Simulation summary

[DFT-PBEsol] HfBaSb2 (R-3m): c13 = 44.89 GPa, c33 = 92.16 GPa, c44 = 45.70 GPa, ν_H = 0.287, longitudinal sound speed in the polycrystalline material = 3.486 km s⁻¹, polycrystalline transverse sound velocity = 1.907 km s⁻¹
[DFT-r2SCAN] Al2CO (P-4m2): c13 = 126.6 GPa, c33 = 179.9 GPa, c44 = 148.5 GPa, ν_H = 0.238, longitudinal sound speed in the polycrystalline material = 9.954 km s⁻¹, polycrystalline transverse sound velocity = 5.834 km s⁻¹